r2SCAN ΔSCF on r2SCAN+rVV10 geometries run on aminated monoclinic HfO2(001) with 3.8 × 10¹⁴ cm⁻² bridging NH2 and 3.8 × 10¹⁴ cm⁻² bridging OH, surface Hf atom (bonded to 5 O and N, and to Cl of the adsorbate; 1.2 Å below the adsorbate-free surface's top heavy atom) beside reacted HCl (split into Cl (on Hf) and H (on O)), coverage = 0.95/nm2 (remark: its lab check passed, but had no case like this; the surface is metastable, as it has a lower form; its calibration, in a metal, may not carry over; other products may be lower; less sure for a transition metal in a compound) finished: EB(Hf 4f7/2) (adsorbate-free surface E_vac = 0, calibrated to one experimental line) = 20.99 eV